transition-state theory on HSE06-D3(BJ)//r2SCAN+rVV10 gives the reaction Ru(tmm)(CO)3 → Ru(tmm)(CO)2* + CO (Ru(tmm)(CO)3 = tricarbonyl(trimethylenemethane)ruthenium) at a full inhibitor layer of phenol (bound by phenol → C6H5O* + H*; 1.7 per nm²), less one molecule per cell, on amorphous Si₃N₄ with 4.3×10¹⁴ cm⁻² NH₂ and 4.3×10¹⁴ cm⁻² NH (1.16 nm² periodic slab, gas held at 10 Pa) (remark: not checked against measurements; its edge-sharing tetrahedra may be unusually reactive; one patch of a glass that a learned potential made; the slab has a lower form; with estimated vibrations) an Arrhenius activation energy for desorption of the gaseous product at 250 °C of 0.15 eV and a log10 of the first-order rate constant for desorption of the gaseous product in s⁻¹ at 250 °C of 12.8.

r2SCAN+rVV10 gives the reaction [C4H9S]* + TiBr4 → Br* + [C4H9S]TiBr3 at a full inhibitor layer of butanethiol (bound by BuSH → C4H9S* + ½ H2; 5.7 per nm²) on Ru (0001), bare (lateral cell area: 1.57 nm²) (remark: not checked against measurements; from a constrained structure, not a true saddle; the top may be a constrained point on the way into the layer) a transition-state level, with the zero of energy at the separated reactants of 1.98 eV.

r2SCAN+rVV10 predicts that tricarbonyl(trimethylenemethane)ruthenium adsorbed on Mo(110), with half a layer of O in threefold hollows (2×1) (1.12 nm² cell) (remark: not checked against measurements; a lower, reacted state exists) has a non-dissociative adsorption energy (negative if bound) of -1.01 eV.

r2SCAN+rVV10 predicts that the reaction Ta(NtBu)(NMe2)3 → C10H26N4Ta* + H* (by C-H scission; Ta(NtBu)(NMe2)3 = (tert-butylimido)tris(dimethylamido)tantalum) at a full inhibitor layer of aniline (bound by aniline → C6H6N* + ½ H2; 5.4 per nm²), less one molecule per cell, on Cu (111), bare (lateral cell area: 1.48 nm²) has a Bader net atomic charge of the reacting Cu at the saddle point of 0.03 e, a Bader net atomic charge of the reacting C at the saddle point of 0.57 e and a Bader net atomic charge of the reacting H at the saddle point of -0.20 e.